Calculated properties

1. amorphous InGaZnO4 (cooled at 3 K/ps), In atom (neighbours O at 2.07, 2.13, 2.19, 2.22, 2.25 and 2.36 Å; nearest metal Ga at 3.17 Å; 2.63 Å from the defect) at interstitial H (charge +1; as a hydroxyl; nearest metals Zn at 2.4 Å, In at 2.6 Å, In at 2.7 Å, In at 2.8 Å and In at 2.8 Å): r2SCAN meta-GGA (remark: not checked against measurements; a learned potential made the glass; without the cell's charged background, about 0.2 eV higher per unit of positive charge; with the core hole its sign may differ) initial-state contribution to the In 1s binding energy shift from the average over In atoms in the defect-free film -0.04 eV, initial-state indium 1s core-electron binding energy minus that of the same atom without the defect 0.22 eV